We ran HSE06 ΔSCF on r2SCAN+rVV10 geometries on a C atom (in C5H7O2; bonded to O and 2 C; one of 2 alike) of reacted acetylacetone (enol) (split into C5H7O2 (on In) and H (on O)) on bixbyite In₂O₃ exposing an adsorbate-free (111) plane (adsorbate coverage of 0.56 per nm²) (remark: not checked against measurements; other products may be lower; less sure, as electrons probably drifted into a level that the hole pulls down) and found that its carbon 1s core-level binding-energy shift relative to C bonded to O and 2 C in gaseous Hacac, C-O 1.25 Å, C-C 1.43 to 1.50 Å is -0.57 eV. We ran r2SCAN ΔSCF on r2SCAN+rVV10 geometries on a C atom (in C11H19O2; bonded to 3 H and C; one of 6 alike) of reacted 2,2,6,6-tetramethyl-3,5-heptanedione (enol) (split into C11H19O2 (on Zr) and H (on O)) on (1̄11)-oriented monoclinic ZrO₂ after surface hydroxylation (4.5 × 10¹⁴ OH/cm² in bridging sites) (adsorbate coverage of 0.56 per nm²) (remark: not checked against measurements; other products may be lower) and found that its core-level C 1s binding-energy shift (relative to C bonded to 3 H and C in gaseous Hthd, a mean over 6 such atoms) is -0.84 eV, its initial-state part of the C 1s shift (relative to C bonded to 3 H and C in gaseous Hthd, a mean over 6 such atoms) is 0.18 eV and its final-state (screening) part of the C 1s shift (relative to C bonded to 3 H and C in gaseous Hthd, a mean over 6 such atoms) is -1.02 eV. When a C atom (bonded to 3 Si at 1.77 to 1.78 Å; 2.1 Å from the defect's centre; 5.7 Å into the 4H-SiC from the interface at the C face (000-1) of 4H-SiC) (the higher in binding energy of 2 such) at a Si vacancy (charge -3; spin moment 1 μB; 6.4 Å into the 4H-SiC from the interface at the C face (000-1) of 4H-SiC) in a stack of SiO₂/4H-SiC structure with polar interfaces is calculated with HSE06 ΔSCF (remark: atoms' shifts narrowly missed their lab check; one small model of the interface; the mean of any spin-split line), the defect-induced shift in the C 1s binding energy of the same atom is -3.10 eV. We ran HSE06 ΔSCF on r2SCAN+rVV10 geometries on a C atom (bonded to 3 H and C; one of 4 alike) of intact adsorbed Hf(NEtMe)4 on AlN(101̄0) (clean surface) (adsorbate coverage of 0.59 per nm²) (remark: not checked against measurements; partly dissociated, with a bond stretched by over 18%; at best metastable, as a reacted form is lower) and found that its ΔBE(C 1s) vs. C bonded to 3 H and 1 C in Hf(NEtMe)4(g) is -0.25 eV. We ran PBEsol ΔSCF on r2SCAN+rVV10 geometries on a C atom (bonded to H and 2 C, and to Ni of the surface) of adsorbed MgCp2 (with a ligand detached from its metal) on bare NiAl(110) (coverage 1.08 per nm²) (remark: not checked against measurements; partly dissociated, with a bond stretched by over 18%) and found that its core-level C 1s binding-energy shift (relative to C bonded to H, 2 C and Mg in gaseous MgCp2, after adding the adsorbate-free surface's work function) is -1.13 eV. When a C atom (bonded to 3 H and N; C-N 1.50 Å) of intact adsorbed Ta(NMe2)5 on bare (0001) β-Si₃N₄ (adsorbate coverage of 0.67 per nm²) is calculated with HSE06 ΔSCF on r2SCAN+rVV10 geometries (remark: not checked against measurements; the surface is metastable, as it has a lower form; at best metastable, as a reacted form is lower), the shift of the C 1s binding energy relative to C bonded to 3 H and N in gaseous Ta(NMe2)5 is -0.29 eV. When a C atom (bonded to H, 2 C and Mg; one of 2 alike) of intact adsorbed MgCp2 on bare Mo(110) (coverage 0.89 per nm²) is calculated with RPBE ΔSCF on r2SCAN+rVV10 geometries (remark: not checked against measurements; partly dissociated, with a bond stretched by over 18%), the core-level C 1s binding-energy shift (relative to C bonded to H, 2 C and Mg in gaseous MgCp2, after adding the adsorbate-free surface's work function) is -0.90 eV. When a C atom (bonded to 3 H and N) of intact adsorbed MeNH2 on clean Ir(111) (adsorbate coverage of 0.98 per nm²) is calculated with PBEsol ΔSCF on r2SCAN+rVV10 geometries (remark: not checked against measurements), the core-level C 1s binding-energy shift (relative to C bonded to 3 H and N in gaseous MeNH2, after adding the adsorbate-free surface's work function) is -0.49 eV. We ran PBEsol ΔSCF on r2SCAN+rVV10 geometries on a C atom (bonded to H and 2 C) of intact adsorbed acetylacetone (enol) on aminated monoclinic HfO2(001), with 3.8 bridging NH2 and 3.8 bridging OH per nm² (coverage 0.95 per nm²) (remark: not checked against measurements; the surface is metastable, as it has a lower form; at best metastable, as a reacted form is lower) and found that its C 1s XPS chemical shift vs. C bonded to H and 2 C in the free acetylacetone (Hacac) molecule is -0.35 eV. When a C atom (in C3H8N; bonded to 2 H, C and N) of the adsorbed product of the step Hf(NEtMe)4 → Hf(NEtMe)3* + NEtMe* on siloxane-terminated α-quartz SiO₂(0001) surface (adsorbate coverage of 0.70 per nm²) is calculated with PBEsol ΔSCF on r2SCAN+rVV10 geometries (remark: not checked against measurements; the product may have lower forms), the XPS chemical shift of C 1s vs. C bonded to 2 H, N and C in Hf(NEtMe)4(g) is 0.72 eV. When a C atom (bonded to 3 F and C; one of 2 alike) of intact adsorbed hexafluoroacetylacetone (enol) on bare Ge(100), with buckled dimers (p(2×2)) (coverage 0.78 per nm²) is calculated with PBEsol ΔSCF on r2SCAN+rVV10 geometries (remark: not checked against measurements; less sure, as electrons probably drifted into a level that the hole pulls down), the C 1s core-level shift relative to C bonded to 3 F and C in gas-phase Hhfac, averaged over 2 such atoms is -2.43 eV. When a S-vacancy complex in diamond (carbon) (charge -2, atom: C with 3 C at 1.51 to 1.52 Å and 1 S at 2.00 Å, 2.0 Å from the defect) is calculated with PBEsol ΔSCF on r2SCAN geometries (remark: such values missed their lab check; one k-point can split like atoms by about 0.3 eV), the EB(C 1s) − EB(C 1s, perfect crystal) is -3.33 eV. When a C atom (in a molecule with no bond to the surface; bonded to 2 H and 2 C; one of 2 alike) of intact adsorbed BuPO3H2 on hydroxylated α-Al₂O₃(0001) termination with 15.3 μ-OH/nm² (adsorbate coverage of 0.73 per nm²) is calculated with PBEsol ΔSCF on r2SCAN+rVV10 geometries (remark: not checked against measurements), the core-level C 1s binding-energy shift (relative to C bonded to 2 H and 2 C in gaseous BuPO3H2, a mean over 2 such atoms) is -0.99 eV. We ran PBEsol ΔSCF on r2SCAN+rVV10 geometries on a C atom (in C8H10O2Ru; bonded to 3 C and Ru; one of 2 alike) of the adsorbed product of the step Ru(dmbd)(CO)3 → Ru(dmbd)(CO)2* + CO* (dmbd = 2,3-dimethylbutadiene) on clean Ta(110) (adsorbate coverage of 0.81 per nm²) (remark: not checked against measurements; the product may have lower forms) and found that its core-level C 1s binding-energy shift (relative to C bonded to 3 C and Ru in gaseous Ru(dmbd)(CO)3, after adding the adsorbate-free surface's work function) is -1.65 eV. When a C atom (in C2H5Zn; bonded to 2 H, C and Zn, and to Si of the surface) of reacted ZnEt2 (split into C2H5Zn (on C and Si) and C2H5 (on Si)) on bare 4H-SiC(11-20) (coverage 0.93 per nm²) is calculated with PBEsol ΔSCF on r2SCAN+rVV10 geometries (remark: not checked against measurements; other products may be lower), the C 1s CLS relative to C bonded to 2 H, C and Zn in gas-phase DEZ is 0.43 eV. We ran PBEsol ΔSCF on r2SCAN+rVV10 geometries on a C atom (in CH2; bonded to 2 H, and to 3 W of the surface) of the adsorbed product of the step Me* → CH2* + H* (earlier: Me is adsorbed alone) on clean W(110) (adsorbate coverage of 0.88 per nm²) (remark: not checked against measurements; the product may have lower forms) and found that its C 1s BE shift from C with 4 bonded H neighbors in CH₄ vapor (WF of the adsorbate-free surface added) is -2.16 eV. When a C atom (in C9H24HfN3; bonded to 3 H and N; 1.7 Å above the adsorbate-free surface's top heavy atom; one of 2 alike) of the adsorbed product of the step O-H* + Hf(NEtMe)4 → O-Hf(NEtMe)3* + HNEtMe on hydroxylated wurtzite-phase ZnO(101̄0) carrying 3.0 terminal and 3.0 bridging OH with 3.0 co-adsorbed H₂O per nm² (adsorbate coverage of 0.75 per nm²) is calculated with PBEsol ΔSCF on r2SCAN+rVV10 geometries (remark: not checked against measurements; the product may have lower forms), the core-level C 1s binding-energy shift relative to C bonded to 3 H and N in gaseous Hf(NEtMe)4, a mean over 4 such atoms is -1.28 eV. We ran PBEsol ΔSCF on r2SCAN+rVV10 geometries on a C atom (bonded to 3 H and N; C-N 1.45 Å; one of 4 alike) of intact adsorbed Sn(NMe2)4 on clean Al(111) (adsorbate coverage of 0.91 per nm²) (remark: not checked against measurements; partly dissociated, with a bond stretched by over 18%; at best metastable, as a reacted form is lower; the hole is probably overscreened in this small cell; a charge-transfer final state, so the main line may lie higher) and found that its vacuum-referenced C 1s binding-energy shift (using the adsorbate-free surface work function) relative to C bonded to 3 H and N in gaseous Sn(NMe2)4 is -1.13 eV. We ran RPBE ΔSCF on r2SCAN+rVV10 geometries on a C atom (in a molecule with no bond to the surface; bonded to 3 H and Si; 3.2 Å above the adsorbate-free surface's top heavy atom; one of 2 alike) of intact adsorbed SiMe3(OMe) on Ru(0001), with a quarter layer of O in hcp hollows (2×2) (coverage 0.99 per nm²) (remark: not checked against measurements; the hole is probably overscreened in this small cell) and found that its core-level C 1s binding-energy shift (relative to C bonded to 3 H and Si in gaseous SiMe3(OMe), after adding the adsorbate-free surface's work function) is -0.13 eV. When a C atom (bonded to H and 2 C; one of 3 alike) of intact adsorbed pyridine on GaAs(110) (clean surface) (adsorbate coverage of 0.74 per nm²) is calculated with PBEsol ΔSCF on r2SCAN+rVV10 geometries (remark: not checked against measurements; less sure, as electrons probably drifted into a level that the hole pulls down), the ΔBE(C 1s) relative to C bonded to H and 2 C in gas-phase pyridine, 3-atom average is -0.55 eV. When a C atom (bonded to H and 2 C, and to 2 Pd of the surface) of intact adsorbed Ru(EtCp)2 on clean Pd(111) (adsorbate coverage of 0.95 per nm²) is calculated with PBEsol ΔSCF on r2SCAN+rVV10 geometries (remark: not checked against measurements; partly dissociated, with a bond stretched by over 18%), the ΔEB(C 1s) after adding the work function Φ of the adsorbate-free surface, relative to C bound to H, 2 C and Ru in gaseous (EtCp)2Ru (1.43, 1.43 and 2.18 Å from its non-H neighbors) is -0.28 eV. We ran PBEsol ΔSCF on r2SCAN+rVV10 geometries on a C atom (bonded to H and 2 C; one of 2 alike) of intact adsorbed RuCp2 on clean NiSi(010) slab (Miller indices referred to the Pnma cell with b shortest) (adsorbate coverage of 0.89 per nm²) (remark: not checked against measurements; the thin slab distorts; the surface is metastable, as it has a lower form; partly dissociated, with a bond stretched by over 18%) and found that its vacuum-referenced C 1s binding-energy shift (work function of the adsorbate-free surface added) vs. C bonded to H, 2 C and Ru in gas-phase bis(cyclopentadienyl)ruthenium is -1.26 eV. We ran HSE06 ΔSCF on r2SCAN+rVV10 geometries on a C atom (in C9H21O3Ti; bonded to 3 H and C; one of 6 alike) of the adsorbed product of the step Ti(OiPr)4 → Ti(OiPr)3* + OiPr* on bare (101) surface of anatase TiO₂ (adsorbate coverage of 0.86 per nm²) (remark: not checked against measurements; the product may have lower forms) and found that its core-level C 1s binding-energy shift (relative to C bonded to 3 H and C in gaseous Ti(OiPr)4) is 0.18 eV. We ran r2SCAN ΔSCF on r2SCAN+rVV10 geometries on a C atom (bonded to 3 H and O) of intact adsorbed OCH3 on bare Cu(111) (coverage 1.14 per nm²) (remark: not checked against measurements) and found that its C 1s BE shift from C with 4 bonded H neighbors in CH₄ vapor (WF of the adsorbate-free surface added) is -0.17 eV, its carbon 1s chemical shift (initial-state part, relative to carbon bonded to 4 H in CH₄ vapour, after adding the work function of the surface without adsorbates) is 2.50 eV and its final-state (FS) term of the C 1s CLS (ref. C bound to 4 H in CH₄ gas, adsorbate-free surface WF added) is -2.67 eV. When a C atom (in C2H4; bonded to 2 H and C, and to Pt of the surface; one of 2 alike) of the adsorbed product of the step Et* → CH2=CH2* + H* (earlier: Et is adsorbed alone) on clean Pt(111) (adsorbate coverage of 0.94 per nm²) is calculated with r2SCAN ΔSCF on r2SCAN+rVV10 geometries (remark: not checked against measurements; the program warned about the relaxation's electronic state; the product may have lower forms), the C 1s binding energy shift with respect to C bound to 3 H and another C in gaseous C₂H₆ (adsorbate-free surface's work function added) is -1.64 eV, the initial-state term of ΔEB(C 1s) relative to C bonded to 3 H and C in gaseous C₂H₆ (adsorbate-free work function φ added to the surface EB) is 2.11 eV and the screening contribution to the C 1s binding energy shift with respect to C bound to 3 H and C in gaseous C₂H₆ (adsorbate-free surface work function added) is -3.75 eV. When a C atom (in CHO2; bonded to H and 2 O) of reacted HCOOH (split into CHO2 (on Ga) and H (on O)) on bare (010) β-Ga₂O₃ (adsorbate coverage of 0.73 per nm²) is calculated with r2SCAN ΔSCF on r2SCAN+rVV10 geometries (remark: not checked against measurements; the surface is metastable, as it has a lower form; other products may be lower; less sure, as electrons probably drifted into a level that the hole pulls down), the C 1s core-level binding energy shift ΔEB referenced to C coordinated by H and 2 O in the free HCOOH molecule is -0.67 eV and the final-state effect on the C 1s BE shift, referenced to C bonded to H and 2 O in the gas-phase HCOOH molecule is -2.26 eV. When a C atom (in C3H7AlO; bonded to H, O and 2 C) of the adsorbed product of the step O-H* + O-AlMe(OiPr)* → (O)2Al(OiPr)* + CH4 (earlier: AlMe2(OiPr) monomer binds at O-H and loses Me as CH4) on amorphous Ta2O5 with 4.7 OH per nm² (coverage 0.79 per nm²) is calculated with r2SCAN ΔSCF on r2SCAN+rVV10 geometries (remark: not checked against measurements; one small patch, and a learned potential made the glass; the surface is metastable, as it has a lower form; the product may have lower forms), the C 1s core-level shift with respect to C bound to H, O and 2 C in gas-phase dimethylaluminum isopropoxide is -0.75 eV, the initial-state part of the C 1s shift (relative to C bonded to H, O and 2 C in gaseous AlMe2(OiPr)) is 0.15 eV and the C 1s final-state (relaxation) shift relative to C bonded to H, O and 2 C in gas-phase DMAI is -0.90 eV. When a C atom (bonded to 3 H and C; one of 3 alike) of gaseous isobutane (free molecule) is calculated with CCSD(T) with a fixed core hole on r2SCAN+rVV10 geometries, the XPS chemical shift of C 1s vs. C bonded to 4 H in CH₄(g) is -0.42 eV. When a C atom (bonded to 2 H, O and C) of intact adsorbed EtOH on bare Si(111), with adatoms and rest atoms (2×2) (adsorbate coverage of 0.65 per nm²) is calculated with r2SCAN ΔSCF on r2SCAN+rVV10 geometries (remark: not checked against measurements; the real surface's full reconstruction is left out; less sure, as electrons probably drifted into a level that the hole pulls down), the core-level C 1s binding-energy shift relative to C bonded to 2 H, O and C in gaseous EtOH is 0.17 eV and the final-state (screening) part of the C 1s shift (relative to C bonded to 2 H, O and C in gaseous EtOH) is -2.02 eV. When a C atom (bonded to 6 Ti at 2.02 to 2.10 Å; 2.9 Å from the defect's centre; 2.0 Å into the electrode from the electrode's other outer plane) at interstitial H (4.1 Å into the electrode from the electrode's outer plane) in a stack of m-HfO₂(001) between two Ti₃AlC(001) contacts is calculated with PBEsol ΔSCF on r2SCAN geometries (remark: atoms' shifts narrowly missed their lab check; one small model of the interface; the stack's own moments are left out), the defect-induced shift in the C 1s binding energy of the same atom is 0.03 eV, the initial-state component of the C 1s CLS vs. the same atom in the defect-free cell is 0.03 eV and the final-state contribution to the C 1s core-level shift relative to the same atom without the defect is 0.00 eV. We ran r2SCAN ΔSCF on a C substitutional on O neighboring a W substitutional on Hf in ordered Hf₀.₅Zr₀.₅O₂ [Pc] (polar orthorhombic phase, Hf and Zr in alternate (001) planes, charge 0, on the O site with 2 Hf at 2.04 to 2.13 Å and 1 Zr at 2.17 Å, atom: C with 1 W at 1.78 Å, 1 Hf at 2.28 Å and 1 Zr at 2.31 Å, part of the defect) (remark: such values missed their lab check) and found that its C 1s binding energy minus that of carbon substituting for oxygen in charge state -2 is 1.85 eV, its initial-state contribution to the C 1s core-level shift relative to substitutional C on the O site in charge state -2 is 1.71 eV and its final-state contribution to the C 1s core-level shift relative to C on the O site in charge state -2 is 0.14 eV. We ran r2SCAN ΔSCF on r2SCAN+rVV10 geometries on a C atom (bonded to 3 H and C; one of 3 alike) of intact adsorbed AlEt3 on MgO(100) (clean surface) (adsorbate coverage of 0.71 per nm²) (remark: not checked against measurements) and found that its ΔEB(C 1s) relative to C bound to 3 H and C in the free Al(C2H5)3 molecule is -1.41 eV, its carbon 1s initial-state core-level shift relative to C bonded to 3 H and C in gaseous AlEt3 is -0.54 eV and its core-hole screening (final-state) term of the C 1s shift relative to C bonded to 3 H and C in gaseous triethylaluminium is -0.87 eV.